Within vdW-DF-cx, Rh$_{2}$In$_{3}$ (No. 164) (external pressure of 4 GPa) is found to have a density of states within about 0.2 eV of the Fermi energy of 0.623 states/eV per atom.
BaPbW2O8 (I-4m2) was studied in HSE06, where its calculated VBM–CBM gap equals 5.72 eV.
Within HSE06, CaHf$_{2}$Pt$_{2}$ (No. 139) is found to have a ΔE$_{f}$ of -0.95 eV atom⁻¹.
Sb8Te5S7 (Pm) was studied in r2SCAN+rVV10, where its ΔE$_{f}$ equals -0.23 eV atom⁻¹.
Within PET-MAD-S 1.6 (machine-learned potential), pyrite FeS2 (Pa-3) (at 10 GPa) is found to have an average κ$_{L}$ at 300 K of 52.81 W/(m K) and an average κ$_{L}$ at 300 K (isotopically pure) of 56.16 W/(m K). When FeS2 (pyrite, Pa-3) at ambient pressure is measured, the thermal conductivity is 38.9 W/(m K) (single crystal, 295 K).
YNiAs (No. 194) was studied in PBEsol, where its calculated VBM–CBM gap equals 0.00 eV.
NbMo$_{2}$Se$_{2}$Te$_{4}$ (No. 156) (external pressure of 4.5 GPa) was studied in r2SCAN+rVV10, where its mean atomic volume equals 23.0 Å^3/atom.
Zr$_{4}$GeC$_{2}$As (No. 187) was studied in r2SCAN+SOC, where its mean atomic volume equals 16.5 Å^3/atom.
CaAgGe (P63/mmc) was studied in MACE-MPA-0 (machine-learned potential), where its frequency of the lowest Γ-point optical mode (negative values denote imaginary frequencies) equals 18.88 cm⁻¹.
CaPbHfZrO6 (Cm) was studied in PBEsol, where its mean electronic dielectric constant ε$_{∞}$ equals 5.542 and its direction-averaged n(0) equals 2.354.
Within HSE06, Ti3NbAl4 (Pm) is found to have a calculated VBM–CBM gap of 0.00 eV.
Ti$_{2}$CuAg$_{3}$ (No. 187) was studied in EAM (force field), where its shear modulus (VRH average) equals 28.27 GPa, its Young's modulus (Voigt–Reuss–Hill average) equals 78.45 GPa, its highest phonon frequency at q = 0 for the cell used in the calculation equals 293.8 cm⁻¹, its ΔE$_{mix}$ vs. P6/mmm TiCu$_{2}$ and P6/mmm TiAg$_{2}$ equals 25.42 meV atom⁻¹, its VRH Poisson's ratio equals 0.387 and its v$_{L}$ (polycrystal) equals 4.422 km s⁻¹.
Sr$_{2}$Au$_{3}$Si (No. 166) was studied in r2SCAN (remark: without LO-TO splitting), where its highest Γ-point phonon frequency equals 197 cm⁻¹.
WTa$_{2}$Al (No. 131) was studied in PBEsol, where its ΔE$_{f}$ equals -0.10 eV atom⁻¹.
ordered TiIn$_{0.5}$Al$_{0.5}$ (No. 123) was studied in PBEsol, where its density of states within about 0.2 eV of the Fermi energy equals 0.845 states/eV per atom, its average Fermi velocity equals 3.067 10⁵ m/s, its shear modulus (VRH average) equals 66.17 GPa, its Young's modulus (Voigt–Reuss–Hill average) equals 166.4 GPa, its elastic modulus C$_{11}$ equals 213.3 GPa and its elastic modulus C$_{12}$ equals 57.94 GPa.
ordered Si$_{0.75}$Ge$_{0.25}$N (No. 6) was studied in r2SCAN, where its average nearest-neighbor distance around Si (CN = 3) equals 1.744 Å and its average nearest-neighbor distance around Ge (CN = 3) equals 1.842 Å.